Computed values

[optB88-vdW//rev-vdW-DF2] the reaction AlCl2* → AlCl* + Cl* on Mo(111) (remark: this method puts whole depositions too far uphill): ΔEr (each adsorbed species calculated separately) = -0.27 eV
[optB88-vdW//r2SCAN+rVV10] bare Ru(0001), reaction HfCp2Cl2 → Hf(C5H5)2Cl* + Cl* (HfCp2Cl2 = dichlorobis(cyclopentadienyl)hafnium) at a full inhibitor layer of (dimethylamino)trimethylsilane (bound by SiMe3(NMe2) → SiC5H14N* + ½ H2; 1.9 per nm²), 1.57 nm² cell (remark: not checked against measurements; a product has no bond to the surface, and might desorb; other bonds change too; the inhibitors move aside, over an unknown barrier): adsorbed-product state energy with respect to the isolated reactants = -0.15 eV
[rev-vdW-DF2] iodine transfer from adsorbed SiI2N(C(CH3)(NCH3))(CH3) to the Si-terminated (111) face of CoSi2 (forming SiIN(C(CH3)(NCH3))(CH3)* + I*) (remark: not checked against measurements): ΔEr (each adsorbed species calculated separately) = -0.37 eV
[rev-vdW-DF2//r2SCAN+rVV10] bare α-quartz SiO2(0001), closed by siloxane bridges, reaction Hf(NEtMe)4 → Hf(NEtMe)3* + NEtMe* (dissociative adsorption), surface cell area 1.44 nm² (remark: not checked against measurements; may be largely strain): reaction energy with the separated reactants as the zero of energy, to the product = 2.40 eV
[r2SCAN+rVV10//rev-vdW-DF2] CH3NH* decomposition to CH2NH* + H* over Mo/N-terminated β-Mo2N(001) (remark: not checked against measurements): ΔEr (each adsorbed species calculated separately) = -0.38 eV
[rev-vdW-DF2//r2SCAN+rVV10] bare copper(111), reaction Zr(NMe2)4 → C8H23N4Zr* + H* (by C-H scission; Zr(NMe2)4 = tetrakis(dimethylamido)zirconium), 0.88 nm² surface unit cell (remark: not checked against measurements): reaction energy before product desorption, relative to the separated reactants, with the surface annealed = -0.93 eV
[r2SCAN+rVV10] Si0.5Ge0.5(100), with OH on each dimer's Si and H on its Ge, on alternate sides of the row, reaction Ge-H* + aniline → Ge-NHPh* + H2, 1.22 nm² surface unit cell (remark: not checked against measurements; one random arrangement of the alloy): adsorbed-product state energy with respect to the isolated reactants = -0.37 eV, overall reaction energy, separated reactants to separated products = -0.27 eV, desorption energy of the gaseous by-product = 0.10 eV
[optB88-vdW//rev-vdW-DF2] the reaction Ta((CH3)3CN)* → Ta(CH3C(CH2)(CH3)N)* + H* on Si-terminated TaSi2(10-12) (remark: this method puts whole depositions too far uphill): ΔEr (each adsorbed species calculated separately) = -0.02 eV